Calculated properties

| crystal | symmetry | case | functional | result |
|---|---|---|---|---|
| tetragonal ordered Ba0.5Sr0.5TaO3 | P4/mmm | - | MACE-MPA-0 (machine-learned potential) | volume 14 Å³/atom |
| Cu3VSe2S2 | Cmm2 | +2.4% biaxial strain in the (010) plane | PBE | hole mass (harmonic mean over directions) 0.697 m_e; energy relative to the unstrained cell 5.176 meV/atom; mean in-plane stress, positive in tension 1.685 GPa |